Calculations on SnGaSc4N (#63) with r²SCAN yield a real permittivity ε′ at 633 nm of 1.0 and an absorptive part ε2 of the complex permittivity for 633 nm light of 15.

With r²SCAN, we obtain for YRhPtSi2 (I-4m2) a resistivity–mean free path product along the worst axis of 21.4 ×10⁻¹⁶ Ω m².

Calculations on Ag3Fr4Cl10 (#139) with r2SCAN+rVV10 yield a NN Ag–Cl separation of 2.56 Å and a NN Fr–Cl separation of 3.53 Å.

With r²SCAN, we obtain for Li3PuN3 (I4/mmm) a total spin magnetic moment with spin-orbit coupling of 0.94 μB per formula unit.

Calculations on PuLiK2Br6 (#14) with r2SCAN+U yield an average QTAIM charge of K of 0.86 e, an average QTAIM charge of Li of 0.92 e, an average QTAIM charge of Pu of 1.94 e and an average QTAIM charge of Br of -0.76 e.

Calculations on SnRu4Zr3 (#166) with r²SCAN yield an average volume per atom of 17.1 A^3/atom.

Calculations on Sn2In2Ba3 (#71) with r²SCAN yield a shear modulus of 20.0 GPa, an E of 49.5 GPa, a ν of 0.24, a D_calc of 5.42 g/cm³, a bulk modulus B of 31.2 GPa and an elastic anisotropy (universal index) of 0.33.

Calculations on SnZn4Mg5 (#123) with r²SCAN yield a real permittivity ε′ at 633 nm of -22 and an absorptive part ε2 of the complex permittivity for 633 nm light of 13.